Computed values

Q: What does DD-PBE0 on HSE06 geometries give for a defect pair of calcium at the aluminum position and sulfur at the nitrogen position in wurtzite aluminum nitride (No. 186) (charge +1, spin 1/2, about Cs symmetry, nucleus: Ca with 4 N at 2.16 to 2.47 Å and 1 S at 2.47 Å, part of the defect, 2.18 Å from the atom with the most spin) (remark: the isotropic part lacks core polarization)?
A: The isotropic ⁴³Ca hyperfine coupling a is -12.2 MHz and the anisotropic ⁴³Ca hyperfine constant b (A∥ = a + 2b) is -9.58 MHz.

Q: What does r2SCAN on HSE06 geometries give for a defect pair of calcium at the gallium position and manganese at the gallium position in hexagonal gallium nitride (charge +1, spin 1, about Cs symmetry, nucleus: Ca with 4 N at 2.21 to 2.29 Å, part of the defect, 3.18 Å from the atom with the most spin) (remark: the isotropic part lacks core polarization)?
A: The isotropic ⁴³Ca hyperfine coupling a is -1.64 MHz and the anisotropic ⁴³Ca hyperfine constant b (A∥ = a + 2b) is -0.16 MHz.

Q: What does PBEsol on HSE06 geometries give for a defect pair of calcium at the zirconium position and tantalum at the zirconium position in baddeleyite (zirconia) (charge -2, spin 1/2, about C1 symmetry, nucleus: Ca with 7 O at 2.22 to 2.43 Å, part of the defect, 3.31 Å from the atom with the most spin) (remark: the isotropic part lacks core polarization)?
A: The isotropic ⁴³Ca hyperfine coupling a is -0.06 MHz and the anisotropic ⁴³Ca hyperfine constant b (A∥ = a + 2b) is -0.11 MHz.